DFT results

DFT-PBEsol run on Cs2TcBr6 (space group #225), (110) facet, 14.8-Å-thick slab finished: density of states within about 0.2 eV of the Fermi level = 1.448 states/eV per atom